HSE06 on r2SCAN geometries gives an O atom (bonded to 1 Ga and 2 Zn; 2.60 Å from the defect) at interstitial H (charge -1; as H on metal; nearest metals Zn at 1.6 Å, In at 1.8 Å, Ga at 2.5 Å, Zn at 3.0 Å and In at 3.2 Å) in amorphous InGaZnO₄ quenched at 270 K/ps (remark: such values missed their lab check; a learned potential made the glass; usually not the lowest form at this charge) a quadrupole coupling C_Q of ¹⁷O of 5.05 MHz.